[r2SCAN meta-GGA] V2Mn4Al3 (P-3m1): volume per atom = 14 Å³ per atom
[r2SCAN+rVV10] Ca4SbAsO (I4mm, #107): volume per atom = 24 Å³ per atom